| Formula | Functional | Remark | Result |
|---|---|---|---|
| gaseous Ru(NH2)(OH)F4 | ωB97X-D3(BJ) | spin-contaminated | dipole moment 6.68 D |
| isolated Rh adatom at an Ta-alloyed A-type step edge on Rh(111) (Ta in alternate edge sites) | r²SCAN+rVV10 | the slab's magnetism may be an artefact; the added element's arrangement is assumed | energy at the step's foot relative to the terrace -1.538 eV |